Within PBEsol on r2SCAN geometries, amorphous Ta₅₀Si₂₀N₃₀ with one Ta atom replaced by Li (mean over sites) (remark: not checked against measurements; a learned potential made the glass; some hops end in hardly any well; only 2 sites gave a value; sites were chosen for an easy hop of the host's atom) is found to have a migration barrier into a neighboring Ta vacancy of 0.31 eV and an activation energy of the vacancy hop relative to that of Ta itself (difference in barriers minus vacancy binding) of -1.50 eV.
the aqueous cleavage of the Ti-O bond of Ti(OH)2F-OTi(OH)3 (a cluster model of TiO2) by HF (3 further explicit waters, etchant at 1 mol/L, a path on which the metal first binds the new group) was studied in PBE0-D3(BJ)/SMD//B3LYP-D4 (remark: this method missed its lab check; the change with temperature is unreliable; the metal has fewer neighbors than in many solids, so may react far more easily than its film; the metal may hold too few waters; ωB97M-V's barriers on metals are below measured ones; forms with a further bridge, which can be much lower, were left out), where its log10 of the Eyring rate constant per bond (s⁻¹) at 80 °C and 1 M etchant equals 6.4.
Within ωB97M-V//ωB97X-D3(BJ), gaseous Ir(CO)(CNMe) (name: carbonyl(methyl isocyanide)iridium) (remark: a ground state's spin is unsure; the ion may have a lower form) is found to have an energy change of the cation on relaxation from the neutral geometry of -0.14 eV.
Within PBEsol, ZnNi₂La₂ in Immm (r2SCAN structure, axes a < b < c) is found to have a ballistic conductance per unit area across the (111) plane of 0.520 ×10¹⁵ S/m².
Within DD-r2SCAN, interstitial C in monoclinic HfO2 in P21/c (net spin 1 μB at charge -3 and 0 μB at charge -4, in a metastable form at charge -3) (remark: one charge is never the lowest (negative U); the same atoms are lower as another defect; an unsure charge correction) is found to have a ΔQ (-3/-4) of 3.99 amu^½ Å and a max. atomic displacement, -3/-4 of 0.26 Å.
Within HSE06 + Boltzmann transport with a constant mean free path, Lu₅Si₃C in P6₃/mcm (r2SCAN structure) (remark: the same calculation in r2SCAN missed its lab check; so anisotropic that a polycrystal's value can lie far from the mean) is found to have an effective carrier density derived from the magnitude of the averaged Hall coefficient at 295 K of 1.18 ×10²² cm⁻³ and a Hall mobility at 295 K normalized to a 1 nm mean free path of 1.84 cm²/(V s).
Within r2SCAN-D4//ωB97X-D3(BJ), the reaction GeF₃Br(g) → GeF₃(g) + Br(g) (remark: not checked against measurements) is found to have a BDE(0 K) of 3.37 eV.
The reaction Hf(NEtMe)4 → Hf(NEtMe)3* + NEtMe* (dissociative adsorption) on bare monoclinic ZrO2(-111) (1.33 nm² cell) was studied in r2SCAN+rVV10, where its ΔE_ZPE of the product state, referenced to the separated reactants equals 0.03 eV.
A Ga atom (bonded to 4 O; 3.96 Å from the defect) at interstitial H (charge +1; as a hydroxyl; nearest metals Ga at 2.3 Å, Ga at 2.3 Å, Zn at 2.4 Å, Zn at 2.5 Å and In at 2.6 Å) in amorphous In-Ga-Zn-O (In:Ga:Zn = 2:2:1) was studied in r2SCAN (remark: such values missed their lab check; a learned potential made the glass; includes a lasting rearrangement of the glass), where its NQCC C_Q for Ga-71 equals -14.8 MHz and its ηQ equals 0.03.
A surface N atom (bonded to H and Si, and to Si of the adsorbate; donating an H bond to N; level with the adsorbate-free surface's top heavy atom) beside the adsorbed product of the step N-H* + Si(nPr)Cl3 → N-Si(nPr)Cl2* + HCl on NH₂- and NH-covered beta-phase Si₃N₄(0001) (6.0 and 6.0 per nm², respectively) (coverage 0.67 per nm²) was studied in r2SCAN on r2SCAN+rVV10 geometries (remark: the product may have lower forms), where its atoms-in-molecules (AIM) charge on N in the ground state equals -2.03 e and its QTAIM charge of N in the presence of the core hole, including the hole's charge equals -1.59 e.
monoclinic ZrO₂ (P21/c) with compensating vacancies on 3.12% of the O sites and 12.5 cat.% Y successively filling adjacent cation planes perpendicular to the b axis of the polar phase (stress-free, Zr28Y4O62 cell) was studied in r2SCAN+rVV10, where its CN_eff(Y) equals 6.1, its average bond length lav of Y equals 2.239 Å, its CN_eff(Zr) equals 6.6, its average bond length lav of Zr equals 2.140 Å, its CN_eff(O) equals 3.4 and its average bond length lav of O equals 2.149 Å.
CaCu5-type LaCu5 in P6/mmm ((11-20) top surface, current in that plane and perpendicular to [0001], single crystal with fully diffuse surfaces) was studied in r2SCAN + a Boltzmann size-effect model (remark: not checked against measurements; its bulk resistivity comes from a calculation that missed its lab check; the phonons aren't converged), where its film resistivity ρ at t = 5 nm, T = 295 K equals 48.6 micro-ohm cm, its film resistivity ρ at t = 10 nm, T = 295 K equals 40.9 micro-ohm cm and its film resistivity ρ at t = 20 nm, T = 295 K equals 37.1 micro-ohm cm.
the gas-phase reaction Hf(CH3)2Cp2 + SiH3NHSiH3 → Hf(N(SiH3)2)(CH3)Cp2 + CH4 (second reactant: a molecular model of an imide bridge; surface modeled: silicon nitride) was studied in transition-state theory with Eckart tunneling on ωB97M-V//ωB97X-D3(BJ) (remark: not checked against measurements), where its log10 of the ratio of reaction rate to collision rate at 100 °C in the high-pressure limit equals -16.3, its log10 of the ratio of reaction rate to collision rate at 200 °C in the high-pressure limit equals -14.7, its log10 of the ratio of reaction rate to collision rate at 300 °C in the high-pressure limit equals -13.5 and its log10 of the ratio of reaction rate to collision rate at 400 °C in the high-pressure limit equals -12.7.
the gas-phase dissociation 1-C4F8⁺ → CF2CFCF2 + CF3⁺ (parent molecule: octafluoro-1-butene) was studied in ωB97M-V//ωB97X-D3(BJ) (remark: not checked against measurements), where its energy of dissociation at 0 K equals 2.42 eV.
An antimony-for-aluminum substitution (Sb_Al) in α-Al₂O₃ (net spin 1 μB at charge -1 and 0 μB at charge -2) was studied in HSE06 + one-dimensional multiphonon theory (remark: such values missed their lab check badly, and real capture can be far faster), where its σn(T = 300 K) for direct multiphonon capture of an electron at a defect of charge -1 equals 1.5e-18 cm², its σn(T = 150 K) for direct multiphonon capture of an electron at a defect of charge -1 equals 4e-19 cm², its σn(T = 450 K) for direct multiphonon capture of an electron at a defect of charge -1 equals 2.5e-18 cm², its direct multiphonon electron capture coefficient at 300 K for the defect in charge state -1 equals 2.7e-11 cm³/s and its activation energy of the electron capture cross-section near 300 K, charge state -1 equals 0.04 eV.
Within HSE06+D3(BJ), a near-interfacial S-vacancy defect in a stack of hexagonal BN on single-layer MoS₂ (1.5 Å into the monolayer MoS2 from interface 2, at a site bonded to 3 Mo) (remark: one site in one model; this method missed its lab check) is found to have a 95Mo isotropic hyperfine interaction at the main spin-bearing atom, charge state -2 of 35.5 MHz.
Within r2SCAN on an unrelaxed geometry taken from a crystal, gaseous Ni(C5H5)2 (from the crystal with space group P21/c, 2 formula units per primitive cell, an ordered model of a disordered crystal) is found to have an energy of the S = 0 state relative to the S = 1 state of 96 kJ/mol.
A Cl atom (in Cl3Hf; bonded to Hf; Cl-Hf 2.37 Å) of the adsorbed product of the step HfCl4 → HfCl3* + Cl* on bare bixbyite In2O3(111) (coverage 0.56 per nm²) was studied in r2SCAN+rVV10 (remark: the product may have lower forms), where its height along the surface normal, measured from the adsorbate-free slab's topmost heavy atom equals 2.8 Å.
Within HSE06-D3(BJ)//r2SCAN+rVV10 with a CCSD(T) cluster correction, the etch step (*Si)GeH2F + H(g) → *Si• + GeH3F(g) (H• breaking the last Ge-Si back bond, from the Ge side) on (111)-oriented silicon in which every top surface atom carries one H atom (1.15 nm² cell) (remark: not checked against measurements) is found to have a reactant adsorption energy (negative if bound) of 0.00 eV, a net energy change from isolated reactants to isolated products of -0.78 eV, a ΔE_rxn from isolated reactants to adsorbed products (before desorption) of -1.03 eV and an E_des of the gaseous product of 0.25 eV.
Within r2SCAN, an In atom (bonded to 6 O; 3.77 Å from the defect) at an O vacancy holding one H (charge -1; as H on metal; the missing O was bonded to 1 Ga and 2 Zn; nearest metals Ga at 1.8 Å, Zn at 2.0 Å, Zn at 2.7 Å, Ga at 3.0 Å and Ga at 3.3 Å) in amorphous InGaZnO4 (cooled at 3 K/ps) (remark: such values missed their lab check, which had only other elements; a learned potential made the glass; metals trap two of the electrons, and in HSE06 such forms are almost never as stable as charge +1; includes a lasting rearrangement of the glass; the sign means little, as η is near 1) is found to have an indium-115 quadrupolar coupling C_Q of -120 MHz and a ηQ of 0.94.
Within optB88-vdW//rev-vdW-DF2, the reaction Ru(PhEt)* + O* → Ru* + cyclo[C(CH2CH3)CH(O)CHCHCHCH]* on Ru(10-15) (PhEt: ethylbenzene) (remark: this method puts whole depositions too far uphill) is found to have a reaction energy for separately adsorbed reactants and products of 1.65 eV.
Within r2SCAN+rVV10, AlN(10-10), with one NH2 on each top Al and one H on each top N, after replacing 4.3 NH2 per nm² by F (0.93 nm² cell) (remark: from a provisional projection) is found to have a bond-averaged F-Al ICOHP for added F atoms with Al coordination number 1 of -7.56 eV and an ICOBI_avg (F–Al) for added F with 1 F–Al bonds of 0.60.
Within harmonic transition-state theory on RPBE//rev-vdW-DF2, *NH₂ + *O → *NH + *OH on the mixed Al/Sc-terminated Al₃Sc(111) surface is found to have a log10 of the forward rate constant in s⁻¹ at 200 °C, per site at unit coverages of 2.7, a log10 of the forward rate constant in s⁻¹ at 300 °C, per site at unit coverages of 4.5, a log10 of the forward rate constant in s⁻¹ at 400 °C, per site at unit coverages of 5.8 and a lg(k_rev/s⁻¹) at 300 °C, site-normalised, unit coverages of 9.1.
the gas-phase dissociation HNO3⁺ (in loosely held pieces) → HONO⁺ + O (parent molecule: nitric acid) was studied in ωB97M-V//ωB97X-D3(BJ) (remark: not checked against measurements), where its energy of dissociation at 0 K equals 2.73 eV.
the asymmetric 50.1° grain boundary (2 -3 0)/(-2 8 -7) (Σ39) in CsCl-type NiAl was studied in r2SCAN, where its V_exc per unit area equals 0.34 Å, its min. Al-Al interatomic distance, d_min equals 2.56 Å, its minimum Al-Ni internuclear distance equals 2.26 Å and its min. Ni-Ni interatomic distance, d_min equals 2.41 Å.
Within ωB97M-V//ωB97X-D3(BJ), dissociative electron attachment to gas-phase MoO₂Cl yielding MoOCl⁻ + O (remark: not checked against measurements; a ground state's spin is unsure) is found to have a thermodynamic energy threshold E_thr at 0 K of 4.52 eV.
The ligand transfer F* + Hhfac → hfac* + HF, which hands hfac to a top Al atom (originally bonded to 6 F) on sixfold-coordinated site on the α-AlF₃ (01-12) surface (1.92 nm² cell) was studied in transition-state theory on rev-vdW-DF2//r2SCAN+rVV10 (remark: r2SCAN+rVV10 missed its lab check on barriers), where its lg(k/s⁻¹) at 150 °C, reactant already adsorbed equals -3.6, its lg(k/s⁻¹) at 250 °C, reactant already adsorbed equals -0.3 and its lg(k/s⁻¹) at 350 °C, reactant already adsorbed equals 1.9.
The reaction SiMe3(NMe2) → SiMe3* + NMe2* (SiMe3(NMe2) = (dimethylamino)trimethylsilane) on hydroxylated wurtzite ZnO(0001), with 5.6 bridging OH per nm² (1.08 nm² cell, gas at 10 Pa) was studied in transition-state theory on HSE06-D3(BJ)//r2SCAN+rVV10 (remark: r2SCAN+rVV10 missed its lab check on sticking probabilities; includes a rearrangement of the surface; other bonds change too; the polar slab has an unscreened field; the product can fall back, so it assumes a further step that takes 1 s; the saddle may be that of another motion), where its log10 of the site-normalized net reaction rate in s⁻¹ at 150 °C, with competing channels neglected equals 0.7, its log10 of the site-normalized net reaction rate in s⁻¹ at 250 °C, with competing channels neglected equals -0.1, its log10 of the site-normalized net reaction rate in s⁻¹ at 350 °C, with competing channels neglected equals -0.6 and its log10 of the site-normalized net reaction rate in s⁻¹ at 450 °C, with competing channels neglected equals -2.0.
Within RPBE ΔSCF on r2SCAN+rVV10 geometries, an O atom (in C6H5CoO; bonded to C, and to 2 W of the surface) of reacted CoCp(CO)2 (split into C6H5CoO (on W) and CO (on W)) on bare W(110) (coverage 0.88 per nm²) (remark: its lab check passed, but had no case like this; other products may be lower) is found to have a BE(O 1s) relative to the Fermi edge with single-line experimental calibration of 531.27 eV.
Within r2SCAN + transition-state theory with a kT/h prefactor, a regular Si-O bond near the interface of amorphous SiO2 on amorphous InGaZnO4 (model 2) (2.1 Å into the amorphous SiO2 from interface 1, total charge 0, reaction: Si-O + HCl → Si-Cl + H-O) (remark: one path at one site in one model; may include a change elsewhere in the stack; not checked against measurements) is found to have a log10 of the ZPE-corrected forward rate constant in s⁻¹ at 125 °C of -7.2, a log10 of the ZPE-corrected forward rate constant in s⁻¹ at 400 °C of 1.3, a log10 of the ZPE-corrected reverse rate constant in s⁻¹ at 125 °C of 9.8 and a log10 of the ZPE-corrected reverse rate constant in s⁻¹ at 400 °C of 11.3.
Within DD-r2SCAN, F on C's site next to a vacancy of Si in 4H-SiC in P63mc (on the hexagonal site of Si and the quasi-cubic site of C, net spin 1 μB at charge +2 and 2 μB at charge +1) (remark: may be a broken-symmetry spin state; such values missed their lab check) is found to have an emission bandwidth at 0 K for electron capture by a center of charge +2 of 0.34 eV and an emission bandwidth at 0 K for hole capture by a center of charge +1 of 0.34 eV.
Within r2SCAN-D4//ωB97X-D3(BJ), gaseous MoOClBr (name: bromochlorooxomolybdenum) (remark: the singlet is spin-contaminated, so the true gap is probably about twice this) is found to have a S–T gap E_singlet − E_triplet (without ZPVE) of 0.18 eV.